Calculated properties

When butanethiol adsorbed on W(110), with half a layer of O in threefold hollows (2×1) (1.13 nm² cell) is calculated with RPBE//r2SCAN+rVV10 (remark: not checked against measurements), the molecular E_ads, negative for exothermic adsorption is 0.03 eV.

We ran rev-vdW-DF2//r2SCAN+rVV10 on trihydrido(trimethylamine)aluminium adsorbed on amorphous Si3N4 with 4.3 NH2 and 4.3 NH per nm² (1.16 nm² cell) (remark: not checked against measurements; one patch of a glass that a learned potential made; the slab has a lower form) and found that its molecular E_ads, negative for exothermic adsorption is -1.00 eV.

We ran ωB97M-V//r2SCAN+rVV10 on tricarbonyl(cycloheptatriene)molybdenum adsorbed on a full inhibitor layer of butylphosphonic acid (bound by BuPO3H2 + OH* → PC4H10O3* + H2O; 3.4 per nm²), less one molecule per cell, on amorphous SiO2 with 4.1 OH/nm² (1.45 nm² cell) (remark: not checked against measurements; one patch of a glass that a learned potential made; the slab has a lower form) and found that its molecular E_ads, negative for exothermic adsorption is -0.78 eV.

We ran RPBE//r2SCAN+rVV10 on Hf(NO3)4 adsorbed on O-terminated TiN(111) with 1 ML O on the sites of the next N layer and H on 1/3 of the O atoms (0.93 nm² cell) (remark: not checked against measurements; includes a rearrangement of the surface) and found that its molecular E_ads, negative for exothermic adsorption is -0.42 eV.

When trimethylgallium adsorbed on amorphous Al2O3 with 7.2 OH/nm² (1.11 nm² cell) is calculated with ωB97M-V//r2SCAN+rVV10 (remark: not checked against measurements; includes a surface proton's move; one patch of a glass that a learned potential made; the slab has a lower form), the molecular E_ads, negative for exothermic adsorption is -1.34 eV.

We ran r2SCAN+rVV10 on MoO2Cl2 adsorbed on a full inhibitor layer of butyl(dimethylamino)dimethylsilane (bound by SiMe2(nBu)(NMe2) → SiC8H20N* + ½ H2; 2.0 per nm²) on bare Mo(110) surface (1.54 nm² cell) (remark: not checked against measurements; the adsorbed precursor is ionized, so this holds only at about one per cell) and found that its molecular E_ads, negative for exothermic adsorption is -1.21 eV.

We ran r2SCAN+rVV10 on NH3 adsorbed on a full inhibitor layer of bis(dimethylamino)dimethylsilane (bound by SiMe2(NMe2)2 → SiC6H17N2* + ½ H2; 1.9 per nm²) on bare Ru(0001) surface (1.57 nm² cell) (remark: this method missed its lab check on layers' densities and losses; the reference surface relaxed to a lower form) and found that its molecular E_ads, negative for exothermic adsorption is -0.56 eV.

We ran optB88-vdW//r2SCAN+rVV10 on tetrakis(dimethylamido)hafnium adsorbed on a full inhibitor layer of 3-hexyne (bound by hexyne + H* → C6H11*; 2.5 per nm²), less one molecule per cell, on amorphous HfO2 with 6.7 OH per nm² (1.19 nm² cell) (remark: not checked against measurements; one patch of a glass that a learned potential made) and found that its molecular E_ads, negative for exothermic adsorption is -1.31 eV.

We ran rev-vdW-DF2//r2SCAN+rVV10 on bis(ethylcyclopentadienyl)ruthenium adsorbed on a full inhibitor layer of pyrrole (bound by pyrrole → C4H4N* + ½ H2; 4.0 per nm²), less one molecule per cell, on bare Cu(111) surface (1.48 nm² cell) (remark: not checked against measurements) and found that its molecular E_ads, negative for exothermic adsorption is -0.96 eV.